Calculated properties

PBEsol run on Fe-Al-Zn compound Fe9Al2Zn (P-3m1) finished: elastic constant C13 = 76.76 GPa, elastic constant C33 = 356.2 GPa, elastic constant C44 = 52.89 GPa, largest spin moment on one atom = 2.321 μB, Poisson's ratio (Hill average) = 0.355, longitudinal speed of sound in a polycrystal = 5.721 km/s
r2SCAN run on SrPdSb2O6 (R3) (remark: doubtful: the cell is unstable against strain in DFT) finished: elastic constant C13 = 7.78 GPa, elastic constant C44 = 6.16 GPa
r2SCAN run on hexagonal palladium monotelluride finished: elastic constant C13 = 78.02 GPa, elastic constant C33 = 150.0 GPa, elastic constant C44 = 15.43 GPa, Poisson's ratio (Hill average) = 0.414, longitudinal speed of sound in a polycrystal = 3.826 km/s, transverse speed of sound in a polycrystal = 1.466 km/s
r2SCAN run on LiAgAl2Se4 (I-4) finished: elastic constant C13 = 41.87 GPa, elastic constant C33 = 61.74 GPa, elastic constant C44 = 27.34 GPa, Poisson's ratio (Hill average) = 0.324, longitudinal speed of sound in a polycrystal = 4.199 km/s, transverse speed of sound in a polycrystal = 2.143 km/s
LDA run on Fe2PdB2 (P4/mbm) finished: elastic constant C13 = 221.2 GPa, elastic constant C33 = 332.6 GPa, elastic constant C44 = 160.8 GPa, largest spin moment on one atom = 1.496 μB, magnetocrystalline anisotropy (positive for an easy axis) = -0.158 meV/atom, magnetocrystalline anisotropy per volume (positive for an easy axis) = -2.804 MJ/m³
r2SCAN+rVV10 run on AlB2-type tantalum diboride (P6/mmm) finished: elastic constant C13 = 213.4 GPa, elastic constant C33 = 466.0 GPa, elastic constant C44 = 227.3 GPa, Poisson's ratio (Hill average) = 0.231, longitudinal speed of sound in a polycrystal = 6.973 km/s, transverse speed of sound in a polycrystal = 4.125 km/s
r2SCAN run on Ti-Fe-Rh compound Ti5Fe4Rh (P4/mmm) (remark: doubtful) finished: elastic constant C13 = 2.13 GPa, elastic constant C33 = 178.2 GPa, elastic constant C44 = 56.41 GPa, largest spin moment on one atom = 1.698 μB, Poisson's ratio (Hill average) = 0.088, longitudinal speed of sound in a polycrystal = 4.742 km/s
PBEsol run on Ta-Cr-Co compound Ta2CrCo (P4/mmm) finished: elastic constant C13 = 161.1 GPa, elastic constant C33 = 397.5 GPa, elastic constant C44 = 60.44 GPa, Poisson's ratio (Hill average) = 0.362, longitudinal speed of sound in a polycrystal = 4.943 km/s, transverse speed of sound in a polycrystal = 2.298 km/s